{"formula": "rhombohedral CoAg3Al3", "sg": "R3m", "xc": "DFT (PBEsol)", "net magnetic moment [μB/atom]": 0.12}
{"formula": "tetragonal Ca4FeO5 (100)", "sg": "I4/m", "case": "thickness t = 7.3 Å", "xc": "DFT (PBEsol)", "net magnetic moment [μB/atom]": 0.40}
{"formula": "monoclinic KFeAgF6", "sg": "C2", "xc": "r2SCAN meta-GGA", "net magnetic moment [μB/atom]": 0.44}
{"formula": "trigonal Ag2CrO2 (10-10)", "sg": "P-3m1", "case": "thickness t = 10.1 Å", "xc": "MS-B86bl", "net magnetic moment [μB/atom]": 0.54}
{"formula": "monoclinic Li3OsO4 (010)", "sg": "C2/m", "case": "thickness t = 5.8 Å", "xc": "r2SCAN meta-GGA", "remark": "not the ground state", "net magnetic moment [μB/atom]": 0.25}
{"formula": "tetragonal GdCoSi3 (100)", "sg": "I4mm", "case": "thickness t = 6.0 Å", "xc": "r2SCAN meta-GGA", "net magnetic moment [μB/atom]": 1.43}
{"formula": "monoclinic VTeSe4", "sg": "C2/m", "case": "two-dimensional structure, number of layers: 2", "xc": "DFT-LDA", "net magnetic moment [μB/atom]": 0.17}
{"formula": "ScCoCuIn", "sg": "F-43m", "case": "(110) surface, 4.4 Å film", "xc": "r2SCAN meta-GGA", "net magnetic moment [μB/atom]": 0.02}